Simulation summary

NbCl5 + Al(CH3)3 → Nb(CH3)Cl4 + Al(CH3)2Cl ligand-exchange transition state in the gas phase, step 2 of 2 on the singlet surface by ωB97X-D3(BJ) → Nb-Cl distance (bond that the reaction breaks) 2.78 Å, Nb-Cl Mayer bond order (bond that the reaction breaks) 0.40, Al-C distance (bond that the reaction breaks) 2.90 Å, Al-C Mayer bond order (bond that the reaction breaks) 0.10, Nb-C distance (bond that the reaction forms) 2.19 Å, Nb-C Mayer bond order (bond that the reaction forms) 1.06
dissociative electron capture by CHF=CF in the gas phase to give C2HF⁻ and atomic fluorine, parent molecule: 1,2-difluorovinyl radical by CCSD(T)//ωB97X-D3(BJ) (remark: not checked against measurements) → thermochemical threshold energy at 0 K 2.53 eV
bond scission in a free Mo(CO)(NO) molecule to form Mo(NO) and CO by r2SCAN-D4//ωB97X-D3(BJ) (remark: not checked against measurements; a ground state's spin is unsure) → bond dissociation energy at 0 K 1.44 eV
B–Ca pair (neutral atoms, isolated), energies in the center-of-mass system, classical scattering by the repulsive branch of the lowest state identified by scalar-relativistic ωB97M-V (remark: not checked against measurements) → momentum-transfer cross section (at 100 eV) 2.00 Å², momentum-transfer cross section (at 300 eV) 1.04 Å², momentum-transfer cross section (at 1000 eV) 0.410 Å², momentum-transfer cross section (at 3000 eV) 0.155 Å²
tetragonal rutile O2Sn, W_i by DD-RSH-CAM (remark: the guest may have taken a host atom's site; this charge state isn't settled) → distance from the W atom to its nearest neighbour, O (charge +6) 1.76 Å, distance from the W atom to its nearest neighbour, O (charge +5) 1.77 Å
bare (111)-oriented Cu2O surface, ordered monolayer of the phosphonic acid C12H24F3O3P (R-PO(OH)2 → RPO3H* + H*, R = 12,12,12-trifluorododecyl, H* on a surface anion), 2.15 × 10¹⁴ molecules/cm², 2 per cell by rev-vdW-DF2 (remark: a non-stoichiometric surface may be more stable; a proton has passed between the heads, so the equation gives their average form; includes a rearrangement of the surface) → number of gauche bonds in the tails 0 per cell, mean number of bonds to the surface 2 per molecule, mean bond length from the molecule's O to the surface's Cu 1.94 Å
one palladium atom on a free-standing graphene sheet with a four-atom vacancy (a carbon atom and its three bonded neighbours removed), at its adsorption site by r2SCAN+rVV10 (remark: this method missed its lab check) → distance from the sheet's mid-plane 0.00 Å
wurtzite-type AlN with boron substituted on 8.33% and gadolinium on 8.33% of the cation sites, fully relaxed, single Al40B4Gd4N48 SQS, single domain by HSE (remark: not checked against measurements) → elastic constant C11 332 GPa, elastic constant C12 129 GPa, elastic constant C13 121 GPa, elastic constant C33 324 GPa, elastic constant C44 102 GPa
gas-phase electron–SiH3Br collision process yielding the SiH3⁺ fragment ion, a neutral Br atom and 2 free electrons by B2GP-PLYP-D3(BJ)//ωB97X-D3(BJ) (remark: not checked against measurements) → thermochemical threshold energy at 0 K 11.88 eV
Al(CH3)F2* → Al(CH3)F* + F* on W(110) by rev-vdW-DF2 → Al-F distance in the transition state (breaking bond) 3.01 Å, magnitude of the transition state's imaginary frequency (rigid slab) 53 cm-1, net Bader charge on the adsorbate in the transition state -0.37 e, zero-point correction to the forward barrier -0.02 eV
Ir(111) with one fcc-bound O atom per four top-layer Ir atoms (2×2 periodicity), Si atom (bonded to 4 C) of intact adsorbed SiMe4, θ = 0.98 nm⁻² by r2SCAN ΔSCF on r2SCAN+rVV10 geometries (remark: its lab check passed, but had no case like this) → core-level Si 2p3/2 binding energy (from the Fermi level, calibrated to one measured line) 99.61 eV
amorphous phase of InGaZnO4 (270 K/ps quench), O atom (bonded to 1 In, 1 Ga and 1 Zn; 2.58 Å from the defect) at interstitial H (charge -1; as H on metal; nearest metals Zn at 1.6 Å, In at 2.1 Å, Ga at 2.3 Å, Ga at 2.9 Å and Ga at 3.0 Å) by r²SCAN (remark: such values missed their lab check; a learned potential made the glass; usually not the lowest form at this charge) → quadrupole coupling C_Q of ¹⁷O 6.26 MHz, field-gradient asymmetry η 0.63
hydroxylated α-Al2O3(0001), with 15.3 bridging OH per nm², Hf atom (in C3H9HfO3; bonded to 3 O, and to 3 O of the surface) of the adsorbed product of the step O-H* + Hf(OMe)4 → O-Hf(OMe)3* + MeOH, coverage 0.73 per nm² by r2SCAN+rVV10 (remark: the product may have lower forms) → shortest bond length Hf-O 1.97 Å, longest bond length Hf-O 2.02 Å, shortest bond length Hf-O (to the surface) 2.01 Å, longest bond length Hf-O (to the surface) 2.28 Å, height above the adsorbate-free surface's top heavy atom 1.4 Å
Ru(0001) with adsorbed CH3CH2CHCH2 by detailed balance with unit sticking on optB88-vdW//rev-vdW-DF2 (remark: the same calculation in rev-vdW-DF2 missed its lab check on binding energies) → log10 of the desorption rate constant in s⁻¹ (200 °C) 2.0, log10 of the desorption rate constant in s⁻¹ (300 °C) 4.8, log10 of the desorption rate constant in s⁻¹ (400 °C) 6.7
β-N4Si3, Sn_Si, charge -1, spin 1/2, about Cs symmetry, nucleus: N with 2 Si at 1.67 to 1.69 Å and 1 Sn at 2.05 Å, 2.05 Å from the atom with the most spin, mean of 2 alike by r2SCAN on HSE06 geometries (remark: this charge is never the stable one) → quadrupole coupling eQVzz/h of ¹⁴N -1.84 MHz, net spin on the atom (in its Voronoi cell) 0.124 electrons
Si–O bond cleavage in the silicon oxynitride cluster model Si(NHSiH3)2(OH)-OSiH3 by F⁻ in aqueous solution, 3 extra explicit H2O, [etchant] = 1 M, associative pathway by ωB97M-V/SMD//B3LYP-D4 (remark: this method missed its lab check) → Gibbs energy of the reactant complex relative to the separated reactants (25 °C) 25.5 kJ/mol, Gibbs energy of the first transition state relative to the separated reactants (Si-F forms, 25 °C) 41.2 kJ/mol, Gibbs energy of the intermediate relative to the separated reactants (adduct, 25 °C) 19.9 kJ/mol, Gibbs energy of the second transition state relative to the separated reactants (Si-O breaks, 25 °C) 68.7 kJ/mol, Gibbs energy of the product complex relative to the separated reactants (25 °C) 39.7 kJ/mol
reaction Rh(C2H4)2Cp(g) + 2 Al(CH3)3(g) → RhAl(s) + AlCp(g) + 3/2 CH2CHCCH(g) + 2 C2H4(g) + 6 H2(g) by ωB97M(2) with measured sublimation enthalpies and rev-vdW-DF2's formation energy of the solid (remark: the same calculation in ωB97M-V missed its lab check) → reaction enthalpy at 298 K 5.00 eV
amorphous SiOCN with 11% H (modelled as Si40O40N18C10H14), reaction Si-C + NH3 → Si-NH2 + H-C of one molecule with one Si-C bond, at one 1.86 Å bond picked as typical, with the attacked Si bonded to 2 O, 1 N and 1 C, and the leaving C to 2 H and 2 Si at angles of 109°, 110° and 112° to the bond by rev-vdW-DF2 on r2SCAN+rVV10 geometries (remark: barely checked against measurements; the glass is a bond-switching model; probably about 0.2 eV too low, to judge by coupled cluster on molecules) → transition-state energy (relative to the free gas and the empty glass) 1.90 eV, activation barrier (from the molecule's lowest state beside the bond) 2.42 eV
ordered In0.125Al0.875N (space group Cm), Ti_Al, ordered compound, not a random alloy, Wyckoff site 4b, 4 × N at d_avg = 1.90 Å by r²SCAN → Bader charge of the Ti atom (defect charge +1) 2.06 e, Bader charge of the Ti atom (defect charge 0) 1.79 e
interstitial W inside the layer in free-standing monolayer 2H-WS2 by r2SCAN+rVV10 (remark: the same atoms are lower as another defect; not checked against measurements) → binding energy of the free neutral atom to the sheet (positive if bound) 2.56 eV
substitutional N at the O site in a-InGaZnO with In:Ga:Zn = 1:3:2, in place of an O atom that had two Ga neighbors at 1.86 and 1.89 Å and one In neighbor at 2.19 Å by HSE06 (relaxed in HSE06) (remark: a learned potential made the glass; not checked against measurements, and a related check on crystals missed; one site in one model) → transition level below conduction band (0/-1) 1.75 eV, transition level above valence band (0/-1) 1.11 eV
pristine p(2×2)-reconstructed Si(100) with buckled dimers, surface Si atom (bonded to 3 Si, and to O of the adsorbate; 0.3 Å below the adsorbate-free surface's top heavy atom) beside intact adsorbed Co(CO)3(NO), θ = 0.85 nm⁻² by r2SCAN on r2SCAN+rVV10 geometries → Bader charge of Si (ground state) 0.76 e, Bader charge of Si (with the core hole, counting its charge) -0.29 e
hydroxylated m-HfO2(-111) surface (OH coverage: 2.3 nm⁻² terminal, 2.3 nm⁻² bridging), band of the scissor of CH2 bonded to C and S (one mode per cell) at the reacting site after the step OH* + EtSH → SEt* + H2O, supercell cross-section 1.3 nm² by GGA-PBEsol (remark: such values missed their lab check in r2SCAN+rVV10; the product may have lower forms) → harmonic wavenumber 1397 cm-1
dangling bond of Si3≡C• type near the SiO2 interface with both polar faces of 4H-SiC (model 4), 0.8 Å into the 4H-SiC from interface 2, the C face, (000-1), of 4H-SiC against SiO2, total charge 0, reaction: C• + H2 → C-H + H by HSE (remark: one path at one site in one model; the reactants have a lower arrangement; the products have a lower arrangement; this method missed its lab check) → reaction energy (final less initial state) -0.37 eV
gaseous SiF2(NH2)⁺, singlet, cation of: amidodifluorosilicon by ωB97X-D3(BJ) → zero-point energy 0.914 eV, lowest harmonic wavenumber 266 cm-1, highest harmonic wavenumber 3637 cm-1
Cu (space group Fm-3m), complex of an interstitial C atom and a substitutional Cl_Cu defect, 108-atom host supercell, defects separated by 3.38 Å, no host atom adjacent to both, 6 copper atoms next to the carbon by PBEsol on rescaled r2SCAN geometries (remark: not checked against measurements) → binding energy (positive if they attract) 0.184 eV
gaseous MoCl4, 10 Pa in a N2 background of 100 Pa by PBE0-D3(BJ) (remark: not checked against measurements; a ground state's spin is unsure) → log10 of the equilibrium fraction of formula units that are monomers (100 °C) 0.0, log10 of the equilibrium fraction of formula units that are monomers (200 °C) 0.0, log10 of the equilibrium fraction of formula units that are monomers (300 °C) 0.0, log10 of the equilibrium fraction of formula units that are monomers (400 °C) 0.0
free-standing (001) slab of polar orthorhombic (Pca21) Hf0.5Zr0.5O2 with 6 cation layers, polar axis c, Hf and Zr in alternate planes, with 1 × (O²⁻ added on the positive face and O²⁻ taken off on the negative face) per 26 Å² cell, faces named by its polarization as cut by PBEsol on r2SCAN+rVV10 geometries (remark: not checked against measurements; the film left that phase as it relaxed, and what it became depends on the search; rough, as the bare film leaves this phase) → energy change from the bare film (per pair of charges put on the faces, negative if favorable) -0.457 eV
gas-phase dissociative attachment (e + GaH(NH2)2 → NH2 + GaH(NH2)⁻) by B2GP-PLYP-D3(BJ)//ωB97X-D3(BJ) (remark: not checked against measurements) → thermochemical threshold energy at 0 K 2.75 eV
gas-phase ion-pair formation e⁻ + Ni(CO)3(py) → Ni(CO)2(py)⁻ + CO⁺ + e⁻, py: pyridine by B2GP-PLYP-D3(BJ)//ωB97X-D3(BJ) (remark: not checked against measurements) → thermochemical threshold energy at 0 K 14.98 eV
CH3NCH2 adsorbed on the Si-terminated NbSi2(10-12) surface by rev-vdW-DF2 → zero-point energy change on adsorption 0.07 eV, net Bader charge on the adsorbate -1.32 e, work function change on adsorption (one adsorbate per 1.53 nm²) -0.41 eV, highest harmonic wavenumber of the adsorbate 2990 cm-1
the reaction SiFI3* → SiFI2* + I* on Si-terminated TaSi2(10-12) by RPBE//rev-vdW-DF2 (remark: the reactant is unbound in this method, so this means little) → activation barrier from the adsorbed reactant 0.29 eV